a-HfO₂ with an OH site density of 6.7 sites/nm², reaction O-H* + GaMe3 → O-GaMe2* + CH4 (GaMe3 = trimethylgallium) at a full inhibitor layer of (dimethylamino)trimethylsilane (bound by SiMe3(NMe2) + H* → SiC3H9* + C2H7N; 2.5 per nm²), less one molecule per cell,, A = 1.19 nm² per cell
functional: HSE06-D3(BJ)//r²SCAN+rVV10
remark: not checked against measurements; one patch of a glass that a learned potential made
transition-state energy (relative to the separated reactants): -0.77 eV
activation barrier (from the adsorbed state): 0.39 eV
shift of the transition-state energy by the inhibitor (inhibited less uninhibited surface, each at its best site): -0.18 eV
reaction energy (from the separated reactants to the adsorbed products): -2.67 eV
reaction energy (from the separated reactants to the separated products): -2.36 eV

a-SiO₂ with an OH site density of 4.1 sites/nm², reaction AlH3(NMe3) → AlH3* + NMe3 (AlH3(NMe3) = trihydrido(trimethylamine)aluminium) at a full inhibitor layer of (dimethylamino)trimethylsilane (bound by SiMe3(NMe2) + H* → SiC3H9* + C2H7N; 2.8 per nm²), less one molecule per cell,, A = 1.45 nm² per cell
functional: r²SCAN+rVV10
remark: not checked against measurements; from a constrained structure, not a true saddle; one patch of a glass that a learned potential made; the products lie above the transition state; the slab has a lower form
transition-state energy (relative to the separated reactants): -0.09 eV
shift of the transition-state energy by the inhibitor (inhibited less uninhibited surface, each at its best site): 0.15 eV

pristine TiN(100), (ethylcyclopentadienyl)(pyrrolyl)ruthenium adsorbed, supercell area 1.16 nm², p_gas = 10 Pa
functional: transition-state theory on r²SCAN+rVV10
remark: not checked against measurements; a lower, reacted state exists
log10 of the equilibrium fractional coverage by the intact molecule, ignoring reactions (250 °C): 0.0